Q: What does WC give for Mn3Ag2 in I4/mmm?
A: The electronic density of states near the Fermi level (within about 0.2 eV) is 0.905 states/eV per atom, the spin polarization around the Fermi energy is -43.48 % and the largest local spin magnetic moment μ_spin is 3.639 Bohr magnetons.

Task: estimate the HSE03 result for LaYH2I4 in No. 12.
Answer: calculated Eg (direct) 3.634 eV and hole effective mass (harmonic mean over directions) 1.560 m0